Computed values

formula & symmetry & functional & bulk elastic modulus [GPa] \\
\hline
HfNb$_3$S$_2$ & P4mm & MS2 & 78 \\
BaMn4As2Te2 & I4/mmm & r²SCAN+rVV10 & 30 \\
RuTaO$_4$ & I4$_1$md & DFT-r2SCAN & 253 \\
LiBiO2(OH)2 & P21/c & r²SCAN+rVV10 & 85 \\
Mn$_2$CuBe$_7$Al$_2$ & R$\bar{3}$m & DFT-r2SCAN & 118 \\
BaMgSbF & P4/nmm & DFT-r2SCAN & 42 \\
ThZr3Ni2 & Fmm2 & DFT-r2SCAN & 111 \\
YMn2Cu2As2Te2 & P-3m1 & DFT-r2SCAN & 30 \\